cadmium telluride by r2SCAN+rVV10 => theoretical density 5.75 g cm⁻³, cohesive energy per atom 2.43 eV per atom; vs measured: density = 5.86 g/cm³ (cubic), cohesive energy = 96 kcal/mol (four-coordinate structure)
Ag3GeP7 (space group P2_1/m) by DFT (r2SCAN) => theoretical density 4.82 g cm⁻³, E_compound − E_competing phases -6 meV per atom, cohesive energy per atom 3.35 eV per atom